1. reaction cyclo[CH2CH2CH2CHCH2CH2CHCH]* → cod* + H* on Al-terminated θ-CuAl2(001), cod: 1,5-cyclooctadiene: harmonic transition-state theory on r2SCAN+rVV10//rev-vdW-DF2 (remark: the same calculation in rev-vdW-DF2 missed its lab check on barriers; the surface itself rearranges) log10 of the forward rate coefficient in s⁻¹ at 200 °C 1.2, log10 of the forward rate coefficient in s⁻¹ at 300 °C 3.3, log10 of the forward rate coefficient in s⁻¹ at 400 °C 4.7, 300 °C reverse rate constant per site at unit coverages, log10(k/s⁻¹) 5.3
2. the reaction SiBr3N(CH3)2* → N(CH3)2* + SiBr3* on Si-terminated C54-TiSi2(111): harmonic transition-state theory on r2SCAN+rVV10//rev-vdW-DF2 (remark: the same calculation in rev-vdW-DF2 missed its lab check on barriers; a lower path, on which other bonds change too, may exist; only an estimate, as no saddle converged; further bonds break past the saddle) log10 of the forward rate coefficient in s⁻¹ at 200 °C 0.8, log10 of the forward rate coefficient in s⁻¹ at 300 °C 2.8, log10 of the forward rate coefficient in s⁻¹ at 400 °C 4.3, 300 °C reverse rate constant per site at unit coverages, log10(k/s⁻¹) -2.6, log₁₀ of the surface reaction probability per collision from the gas phase at 300 °C -9.5
3. splitting of Ti(CH$_{3}$)Cl$_{2}$* into TiCl$_{2}$* and CH$_{3}$* on Al-terminated γ-TiAl(110): harmonic transition-state theory on RPBE//rev-vdW-DF2 (remark: may include the slab's own magnetism; the saddle has no imaginary mode on a rigid slab; the saddle is mainly another motion than the bond's breaking) log10 of the forward rate coefficient in s⁻¹ at 200 °C 5.2, log10 of the forward rate coefficient in s⁻¹ at 300 °C 6.6, log10 of the forward rate coefficient in s⁻¹ at 400 °C 7.5, 300 °C reverse rate constant per site at unit coverages, log10(k/s⁻¹) 5.7
4. the reaction NH3* + F* → NH2* + HF* on Ni/Si-terminated NiSi(111): harmonic transition-state theory on rev-vdW-DF2 (remark: this method missed its lab check on barriers) log10 of the forward rate constant in s⁻¹ at 200 °C, per site at unit coverages -2.3, log10 of the forward rate constant in s⁻¹ at 300 °C, per site at unit coverages 0.2, log10 of the forward rate constant in s⁻¹ at 400 °C, per site at unit coverages 2.0
5. the reaction MoCl4* → MoCl3* + Cl* on Mo(110) precovered with 6.2 O per nm², 1.12 nm² cell: harmonic transition-state theory on r2SCAN+rVV10//rev-vdW-DF2 (remark: the same calculation in rev-vdW-DF2 missed its lab check on clean surfaces' barriers; the layer rearranges into a higher form than its reference, and a lower one may exist; it may split as it lands; may be too fast, as any rise to the separated fragments isn't counted) log10 of the forward rate coefficient in s⁻¹ at 200 °C 8.5, log10 of the forward rate coefficient in s⁻¹ at 300 °C 9.2, log10 of the forward rate coefficient in s⁻¹ at 400 °C 9.8
6. scission of surface-bound C$_{2}$H$_{5}$ into surface-bound CH$_{3}$ and CH$_{2}$ on the Al/Rh termination of RhAl(110): harmonic transition-state theory on r2SCAN+rVV10//rev-vdW-DF2 (remark: the same calculation in rev-vdW-DF2 missed its lab check on barriers) log10 of the forward rate coefficient in s⁻¹ at 200 °C -0.8, log10 of the forward rate coefficient in s⁻¹ at 300 °C 1.5, log10 of the forward rate coefficient in s⁻¹ at 400 °C 3.1, 300 °C reverse rate constant per site at unit coverages, log10(k/s⁻¹) 4.4
7. reaction Ru(chd)(CO)* → Ru(chd)* + CO* on Ru/Si-terminated CsCl-type RuSi(110), chd: 1,3-cyclohexadiene: harmonic transition-state theory on rev-vdW-DF2 (remark: this method missed its lab check on barriers) log10 of the forward rate coefficient in s⁻¹ at 200 °C 6.1, log10 of the forward rate coefficient in s⁻¹ at 300 °C 7.3, log10 of the forward rate coefficient in s⁻¹ at 400 °C 8.1, 300 °C reverse rate constant per site at unit coverages, log10(k/s⁻¹) 8.1
8. hydrogen transfer from adsorbed CH$_{2}$CHC to the N-terminated ε-TaN(10$\bar{1}$1) surface to form adsorbed CHCHC: harmonic transition-state theory on rev-vdW-DF2 (remark: this method missed its lab check on barriers) log10 of the forward rate coefficient in s⁻¹ at 200 °C 1.9, log10 of the forward rate coefficient in s⁻¹ at 300 °C 3.9, log10 of the forward rate coefficient in s⁻¹ at 400 °C 5.3, 300 °C reverse rate constant per site at unit coverages, log10(k/s⁻¹) 1.3
9. *CF$_{3}$ → *CF$_{2}$ + *F over Rh(111): harmonic transition-state theory on RPBE//rev-vdW-DF2 log10 of the forward rate coefficient in s⁻¹ at 200 °C 8.1, log10 of the forward rate coefficient in s⁻¹ at 300 °C 8.9, log10 of the forward rate coefficient in s⁻¹ at 400 °C 9.5, 300 °C reverse rate constant per site at unit coverages, log10(k/s⁻¹) 9.5
10. SiH$_{2}$CH$_{3}$* → CH$_{3}$* + SiH$_{2}$* on Si-terminated PtSi(011) (b < a < c): harmonic transition-state theory on rev-vdW-DF2 (remark: this method missed its lab check on barriers) log10 of the forward rate coefficient in s⁻¹ at 200 °C -0.1, log10 of the forward rate coefficient in s⁻¹ at 300 °C 2.0, log10 of the forward rate coefficient in s⁻¹ at 400 °C 3.5, 300 °C reverse rate constant per site at unit coverages, log10(k/s⁻¹) -0.4
11. the reaction cyclo[CCHCHCHCHCH]* + O* → cyclo[CCCHCHCHCH]* + OH* on Ru(0001): harmonic transition-state theory on RPBE//rev-vdW-DF2 log10 of the forward rate constant in s⁻¹ at 200 °C, per site at unit coverages -4.8, log10 of the forward rate constant in s⁻¹ at 300 °C, per site at unit coverages -1.7, log10 of the forward rate constant in s⁻¹ at 400 °C, per site at unit coverages 0.5, 300 °C reverse rate constant per site at unit coverages, log10(k/s⁻¹) 2.1
12. CCHCHCC(C)O* dissociation into CCHCHC* and CCO* on Ir(111): harmonic transition-state theory on RPBE//rev-vdW-DF2 log10 of the forward rate coefficient in s⁻¹ at 200 °C 4.8, log10 of the forward rate coefficient in s⁻¹ at 300 °C 6.3, log10 of the forward rate coefficient in s⁻¹ at 400 °C 7.3, 300 °C reverse rate constant per site at unit coverages, log10(k/s⁻¹) 1.7
13. SiI$_{2}$CH$_{2}$CHCH$_{2}$* -> SiICH$_{2}$CHCH$_{2}$* + I* on IrSi(011) with Si termination, in the b < a < c setting: harmonic transition-state theory on optB88-vdW//rev-vdW-DF2 (remark: the same calculation in rev-vdW-DF2 missed its lab check on barriers; the saddle has no imaginary mode on a rigid slab) log10 of the forward rate coefficient in s⁻¹ at 200 °C 11.0, log10 of the forward rate coefficient in s⁻¹ at 300 °C 11.2, log10 of the forward rate coefficient in s⁻¹ at 400 °C 11.4, 300 °C reverse rate constant per site at unit coverages, log10(k/s⁻¹) 7.1
14. (CH$_{3}$)$_{3}$CNH$_{2}$* → (CH$_{3}$)$_{3}$CNH* + H* on the Si-terminated (10$\bar{1}$1) surface of hexagonal MoSi$_{2}$: harmonic transition-state theory on optB88-vdW//rev-vdW-DF2 (remark: the same calculation in rev-vdW-DF2 missed its lab check on barriers) log10 of the forward rate coefficient in s⁻¹ at 200 °C 6.0, log10 of the forward rate coefficient in s⁻¹ at 300 °C 7.2, log10 of the forward rate coefficient in s⁻¹ at 400 °C 8.0, 300 °C reverse rate constant per site at unit coverages, log10(k/s⁻¹) 1.3, log₁₀ of the surface reaction probability per collision from the gas phase at 300 °C -0.3
15. formation of iPr-amd* and SiCl* from SiClN(C(CH$_{3}$)(NCH(CH$_{3}$)$_{2}$))(CH(CH$_{3}$)$_{2}$)* on the CoSi$_{2}$(111) surface terminated by Si atoms, iPr-amd: N,N'-diisopropylacetamidinate: harmonic transition-state theory on optB88-vdW//rev-vdW-DF2 (remark: the same calculation in rev-vdW-DF2 missed its lab check on barriers) log10 of the forward rate coefficient in s⁻¹ at 200 °C -0.4, log10 of the forward rate coefficient in s⁻¹ at 300 °C 2.0, log10 of the forward rate coefficient in s⁻¹ at 400 °C 3.6, 300 °C reverse rate constant per site at unit coverages, log10(k/s⁻¹) 4.8
16. reaction CoCp(CO)2* + H* → Co(CO)2* + CpH* on Co/Si-terminated CoSi(100): harmonic transition-state theory on r2SCAN+rVV10//rev-vdW-DF2 (remark: the same calculation in rev-vdW-DF2 missed its lab check on barriers; the energy of spin polarization is rev-vdW-DF2's; only an estimate, as no saddle converged; the slab's lower magnetic state isn't used) log10 of the forward rate constant in s⁻¹ at 200 °C, per site at unit coverages 1.0, log10 of the forward rate constant in s⁻¹ at 300 °C, per site at unit coverages 3.4, log10 of the forward rate constant in s⁻¹ at 400 °C, per site at unit coverages 5.1, 300 °C reverse rate constant per site at unit coverages, log10(k/s⁻¹) 0.3
17. reaction Ru(Me-amd)2* → Ru(Me-amd)* + Me-amd* on Al-terminated RuAl(100), Me-amd: N,N'-dimethylacetamidinate: harmonic transition-state theory on r2SCAN+rVV10//rev-vdW-DF2 (remark: the same calculation in rev-vdW-DF2 missed its lab check on barriers; the saddle has no imaginary mode on a rigid slab; the saddle is mainly another motion than the bond's breaking) log10 of the forward rate coefficient in s⁻¹ at 200 °C -1.4, log10 of the forward rate coefficient in s⁻¹ at 300 °C 1.4, log10 of the forward rate coefficient in s⁻¹ at 400 °C 3.5, 300 °C reverse rate constant per site at unit coverages, log10(k/s⁻¹) 0.7
18. SiH$_{2}$N(CH$_{3}$)$_{2}$* → N(CH$_{3}$)$_{2}$* + SiH$_{2}$* on Si-terminated tetragonal WSi$_{2}$(112): harmonic transition-state theory on rev-vdW-DF2 (remark: this method missed its lab check on barriers) log10 of the forward rate coefficient in s⁻¹ at 200 °C 8.4, log10 of the forward rate coefficient in s⁻¹ at 300 °C 9.2, log10 of the forward rate coefficient in s⁻¹ at 400 °C 9.8, 300 °C reverse rate constant per site at unit coverages, log10(k/s⁻¹) 8.2
19. reaction chain-C6* → CCCCC* + C* on Al/Co-terminated CoAl(110), chain-C6: a chain of bare carbon atoms: harmonic transition-state theory on rev-vdW-DF2 (remark: this method missed its lab check on barriers) log10 of the forward rate coefficient in s⁻¹ at 200 °C -2.1, log10 of the forward rate coefficient in s⁻¹ at 300 °C 0.4, log10 of the forward rate coefficient in s⁻¹ at 400 °C 2.2, 300 °C reverse rate constant per site at unit coverages, log10(k/s⁻¹) 2.0
20. step NH$_{3}$* + Br* → NH$_{2}$* + HBr* on Al$_{3}$Ta(110) with Al termination: harmonic transition-state theory on rev-vdW-DF2 (remark: this method missed its lab check on barriers; a lower minimum lies just before the saddle) log10 of the forward rate constant in s⁻¹ at 200 °C, per site at unit coverages -1.6, log10 of the forward rate constant in s⁻¹ at 300 °C, per site at unit coverages 0.7, log10 of the forward rate constant in s⁻¹ at 400 °C, per site at unit coverages 2.4
21. CHCCHCHC* dissociation into CCHCHC* and CH* on W(110): harmonic transition-state theory on optB88-vdW//rev-vdW-DF2 (remark: the same calculation in rev-vdW-DF2 missed its lab check on barriers) log10 of the forward rate coefficient in s⁻¹ at 200 °C 4.0, log10 of the forward rate coefficient in s⁻¹ at 300 °C 5.7, log10 of the forward rate coefficient in s⁻¹ at 400 °C 6.9, 300 °C reverse rate constant per site at unit coverages, log10(k/s⁻¹) 1.7
22. the reaction Ti(CH3)2Cl2* + H* → Ti(CH3)Cl2* + CH4* on Al-terminated Al3Ti(110): harmonic transition-state theory on optB88-vdW//rev-vdW-DF2 (remark: the same calculation in rev-vdW-DF2 missed its lab check on barriers) log10 of the forward rate constant in s⁻¹ at 200 °C, per site at unit coverages 3.1, log10 of the forward rate constant in s⁻¹ at 300 °C, per site at unit coverages 4.9, log10 of the forward rate constant in s⁻¹ at 400 °C, per site at unit coverages 6.2, 300 °C reverse rate constant per site at unit coverages, log10(k/s⁻¹) 0.5
23. the reaction CH3N(C)CH2CH(CH3)O* + O* → CH3N(C)CH2CH(CH2)O* + OH* on Ni(111): harmonic transition-state theory on r2SCAN+rVV10//rev-vdW-DF2 (remark: the same calculation in rev-vdW-DF2 missed its lab check on barriers) log10 of the forward rate constant in s⁻¹ at 200 °C, per site at unit coverages -3.9, log10 of the forward rate constant in s⁻¹ at 300 °C, per site at unit coverages -1.0, log10 of the forward rate constant in s⁻¹ at 400 °C, per site at unit coverages 1.1, 300 °C reverse rate constant per site at unit coverages, log10(k/s⁻¹) 4.3
24. *CH$_{2}$N → *HCN + *H over Co(0001): harmonic transition-state theory on rev-vdW-DF2 (remark: this method missed its lab check on barriers) log10 of the forward rate coefficient in s⁻¹ at 200 °C 6.0, log10 of the forward rate coefficient in s⁻¹ at 300 °C 7.3, log10 of the forward rate coefficient in s⁻¹ at 400 °C 8.2, 300 °C reverse rate constant per site at unit coverages, log10(k/s⁻¹) 4.3